Simulation summary

(100)-oriented AgYSe2 surface in P-42_1m, tetragonal, 6.6 Å thick film | PBEsol | surface energy 0.52 J/m2
(110)-oriented ordered LaSe0.8S0.2 surface in I4/mmm, tetragonal, 12.0 Å thick film | PBEsol | surface energy 0.60 J/m2
(100)-oriented ordered AlP0.4Sb0.6 surface in Imm2, orthorhombic, 4.2 Å thick film | r2SCAN | surface energy 0.58 J/m2
(010)-oriented Pt2Ta surface in Immm, orthorhombic, 9.8 Å thick film | PBEsol | surface energy 3.22 J/m2
(100)-oriented Cu7Ag surface in I4/mmm, tetragonal, 7.3 Å thick film | PBEsol | surface energy 1.68 J/m2
TaPtZn2 in P4mm, (110) surface, 8.0 Å film | PBEsol | surface energy 1.97 J/m2
(001)-oriented AlGa5Mg6 surface in Immm, orthorhombic, 6.4 Å thick film | r2SCAN | surface energy 0.71 J/m2
(100)-oriented Au6RuHf2 surface in C2/m, monoclinic, 12.0 Å thick film | PET-OMat-S (machine-learned potential) | surface energy 1.12 J/m2
(001)-oriented Ta3GeSi5 surface in C2, monoclinic, 19.8 Å thick film | PBEsol | surface energy 2.62 J/m2
(0001)-oriented hexagonal YH3O3 surface in P6_3/m, hexagonal, 8.7 Å thick film | PBEsol | surface energy 0.72 J/m2
(11-20)-oriented Ga3InP3As surface in R3m, rhombohedral, 4.0 Å thick film | r2SCAN+D4 | surface energy 0.67 J/m2
(010)-oriented CoFe2Mn2 surface in Fmmm, orthorhombic, 3.9 Å thick film | WC (remark: doubtful: it includes the strain energy of another functional's geometry) | surface energy 2.99 J/m2
(110)-oriented IrKCs2F6 surface in Fm-3m, cubic, 6.4 Å thick film | optPBE-vdW (remark: doubtful: it includes the strain energy of another functional's geometry) | surface energy 0.48 J/m2
(100)-oriented Ag2GeS3 surface in Imm2, orthorhombic, 5.7 Å thick film | PET-OMAD-S (machine-learned potential) | surface energy 0.32 J/m2
(110)-oriented MnMoV2 surface in Fm-3m, cubic, 10.4 Å thick film | HSE06 (remark: doubtful: it includes the strain energy of another functional's geometry) | surface energy 3.21 J/m2
(100)-oriented AlZn2SrSi surface in I4mm, tetragonal, 8.5 Å thick film | SG4 (remark: doubtful: it includes the strain energy of another functional's geometry) | surface energy 1.07 J/m2